First-principles data

Within transition-state theory on r²SCAN+rVV10, the reaction Ru(PhEt)(Et-chd) → Ru(PhEt)* + Et-chd (Ru(PhEt)(Et-chd) = (1-ethyl-1,4-cyclohexadiene)(ethylbenzene)ruthenium) at a full inhibitor layer of butylphosphonic acid (bound by BuPO3H2 + OH* → PC4H10O3* + H2O; 3.4 per nm²), less one molecule per cell, on amorphous SiO2 with 4.1 OH/nm² (surface cell area 1.45 nm², p = 10 Pa) (remark: not checked against measurements; from a constrained structure, not a true saddle; one patch of a glass that a learned potential made; the constraint may raise the top; the separated products may be too high; the slab has a lower form; the true top may be higher; with estimated vibrations) is found to have a log10 of the site-normalised net rate (s⁻¹) at 150 °C, parallel reactions not considered of -29.2, a log10 of the site-normalised net rate (s⁻¹) at 250 °C, parallel reactions not considered of -24.0 and a log10 of the site-normalised net rate (s⁻¹) at 350 °C, parallel reactions not considered of -20.5. Within transition-state theory on rev-vdW-DF2//r²SCAN+rVV10, the reaction Hf(NMe2)4 → C8H23HfN4* + H* (by C-H scission; Hf(NMe2)4 = tetrakis(dimethylamido)hafnium) at a full inhibitor layer of iodoethane (bound by EtI → C2H4* + I* + ½ H2; 2.7 per nm²) on clean tungsten (110) surface (surface cell area 1.48 nm², p = 10 Pa) (remark: not checked against measurements; assumes that the H is carried off; the inhibitors move aside, over an unknown barrier; with estimated vibrations) is found to have a log10 of the site-normalised net rate (s⁻¹) at 150 °C, parallel reactions not considered of -12.5, a log10 of the site-normalised net rate (s⁻¹) at 250 °C, parallel reactions not considered of -11.5 and a log10 of the site-normalised net rate (s⁻¹) at 350 °C, parallel reactions not considered of -10.7. Within transition-state theory on optB88-vdW//r²SCAN+rVV10, the reaction RuO4 → RuO3* + O* at a full inhibitor layer of ethanethiol (bound by EtSH → C2H5S* + ½ H2; 6.3 per nm²), less one molecule per cell, on clean ruthenium (0001) surface (surface cell area 1.57 nm², p = 10 Pa) (remark: not checked against measurements; an unconfirmed saddle; its electronic state is in doubt; the inhibitors move aside, over an unknown barrier; with estimated vibrations) is found to have a log10 of the site-normalised net rate (s⁻¹) at 150 °C, parallel reactions not considered of 4.3, a log10 of the site-normalised net rate (s⁻¹) at 250 °C, parallel reactions not considered of 4.2 and a log10 of the site-normalised net rate (s⁻¹) at 350 °C, parallel reactions not considered of 4.1. The reaction Hthd → thd* + H* (by O-H scission, opening one of the surface's Si-N bonds; Hthd = 2,2,6,6-tetramethyl-3,5-heptanedione (enol)) on a-Si3N4 with 4.3 NH2/nm² and 4.3 NH/nm² (surface cell area 2.33 nm², p = 10 Pa) was studied in transition-state theory on ωB97M-V//r²SCAN+rVV10 (remark: r2SCAN+rVV10 missed its lab check on sticking probabilities; its edge-sharing tetrahedra may be unusually reactive; one patch of a glass that a learned potential made; the product can fall back, so it assumes a further step that takes 1 s; the slab has a lower form; with estimated vibrations), where its log10 of the site-normalised net rate (s⁻¹) at 150 °C, parallel reactions not considered equals -7.1, its log10 of the site-normalised net rate (s⁻¹) at 250 °C, parallel reactions not considered equals -8.7, its log10 of the site-normalised net rate (s⁻¹) at 350 °C, parallel reactions not considered equals -9.8 and its log10 of the site-normalised net rate (s⁻¹) at 450 °C, parallel reactions not considered equals -10.5.